MnCo₄P in #31 by DFT-r2SCAN → site magnetic moment (max.) 3.66 Bohr magnetons, magnetization 1.72 T, absolute value of the spin polarization at E_F 17 %, min(E_non-FM) − E_FM 43 meV per magnetic atom
TlRuO₃ in #167 by DFT-r2SCAN → site magnetic moment (max.) 1.35 Bohr magnetons, magnetization 0.00 T, min(E_non-FM) − E_FM -253 meV per magnetic atom
FeS in P4/nmm by DFT-HSE06 → site magnetic moment (max.) 3.30 Bohr magnetons, magnetization 0.00 T; vs experimental value: FeS (hexagonal): ordered moment 4 μB (for Fe, neutron diffraction)
Cu₃O₄ in #225 by DFT-r2SCAN → site magnetic moment (max.) 0.20 Bohr magnetons, magnetization 0.13 T, absolute value of the spin polarization at E_F 65 %, min(E_non-FM) − E_FM 5 meV per magnetic atom
Ba₂MnInO₅ in #46 by r2SCAN+U → site magnetic moment (max.) 3.30 Bohr magnetons, magnetization 0.00 T, min(E_non-FM) − E_FM -40.2 meV per magnetic atom
Ni2Sc9Te8 in P-3m1 by DFT-r2SCAN → site magnetic moment (max.) 0.27 Bohr magnetons, magnetization 0.01 T, absolute value of the spin polarization at E_F 16 %, min(E_non-FM) − E_FM 0.0 meV per magnetic atom
Ba2CoTi2O7 in C2/c by r2SCAN+U → site magnetic moment (max.) 2.49 Bohr magnetons, magnetization 0.00 T, min(E_non-FM) − E_FM -9 meV per magnetic atom
Th₂VS₅ in #55 by DFT-r2SCAN (remark: the magnetic order is undecided) → site magnetic moment (max.) 2.20 Bohr magnetons, magnetization 0.00 T, min(E_non-FM) − E_FM -0.5 meV per magnetic atom
LiCa₂Ir₃ in #194 by DFT-r2SCAN (remark: the magnetic order is undecided) → site magnetic moment (max.) 0.49 Bohr magnetons, magnetization 0.14 T, absolute value of the spin polarization at E_F 31 %, min(E_non-FM) − E_FM 1.5 meV per magnetic atom
EuY₂O₄ in #63 by DFT-r2SCAN → site magnetic moment (max.) 6.62 Bohr magnetons, magnetization 0.00 T, min(E_non-FM) − E_FM -5 meV per magnetic atom
CoFeF₆ in #14 by r2SCAN+U → site magnetic moment (max.) 4.08 Bohr magnetons, magnetization 0.00 T, min(E_non-FM) − E_FM -135 meV per magnetic atom
dicesium manganese tetrachloride in #139 by r2SCAN+U+rVV10 → site magnetic moment (max.) 4.47 Bohr magnetons, magnetization 0.00 T, min(E_non-FM) − E_FM -27 meV per magnetic atom; vs experimental value: ordered moment 4.9 μB (α (low-temperature, K2NiF4 type), for Mn, 4.2 K, neutron diffraction)
YMnCo₄ in #187 by DFT-r2SCAN → site magnetic moment (max.) 3.27 Bohr magnetons, magnetization 1.30 T, absolute value of the spin polarization at E_F 51 %, min(E_non-FM) − E_FM 111 meV per magnetic atom
LuFe₄Hf₃O₁₂ in #63 by r2SCAN+U → site magnetic moment (max.) 3.93 Bohr magnetons, magnetization 0.00 T, min(E_non-FM) − E_FM -27 meV per magnetic atom
LaNi3Rh2 in P6/mmm by DFT-r2SCAN → site magnetic moment (max.) 0.71 Bohr magnetons, magnetization 0.37 T, absolute value of the spin polarization at E_F 40 %, min(E_non-FM) − E_FM 21 meV per magnetic atom
NaLaNiWO₆ in #11 by r2SCAN+U (remark: the magnetic order is undecided) → site magnetic moment (max.) 1.71 Bohr magnetons, magnetization 0.00 T, min(E_non-FM) − E_FM -6 meV per magnetic atom